heterostructure of Al2O3 on 4H-SiC with (0001) substrate orientation, Al atom (bonded to 3 O at 1.77 to 2.17 Å and 1 C at 1.91 Å; 2.1 Å from the defect's centre; 0.9 Å into the amorphous Al2O3 from the interface at the C face (000-1) of 4H-SiC) at an O vacancy (charge +2; 1.8 Å into the amorphous Al2O3 from the interface at the C face (000-1) of 4H-SiC) in a stack by r2SCAN ΔSCF on HSE06 geometries (remark: atoms' shifts narrowly missed their lab check; one small model of the interface; includes a wider rearrangement of the stack; atoms move off their sites; the frozen core made Al's shifts 12% off in test molecules) -> Al 2p BE shift (reference: mean peak position inside the amorphous Al2O3, defect absent) 0.58 eV
zinc-blende aluminum arsenide (space group No. 216), tellurium on the arsenic site next to hydrogen in an interstitial position (Te(As)–H(i)), charge 0, atom: Al with 1 H at 1.67 Å, 3 As at 2.43 Å and 1 Te at 3.13 Å, 1.7 Å from the defect by PBEsol ΔSCF on r2SCAN geometries (remark: such values missed their lab check, which had only other elements; one k-point can split like atoms by about 0.3 eV) -> Al 2p core-level binding energy shift from the defect-free crystal -0.35 eV